Simulation summary

1. an extra Ar atom in amorphous Ru50Ta50, in one cell, at the highest saddle of the easiest endless path, with nearby atoms Ta 2.51, Ta 2.60, Ru 2.66, Ta 2.80, Ru 2.93, Ta 3.19 Å away: r2SCAN meta-GGA (remark: a learned potential made the glass; no mode is imaginary here, as the unstable one also moves the host) Ar vibrational frequency (frozen host, lowest of three modes) 133 cm⁻¹, frequency of the second-lowest of the three argon vibrational modes with the host held fixed 194 cm⁻¹, frequency of the highest of three localized Ar vibrations with the host held fixed 239 cm⁻¹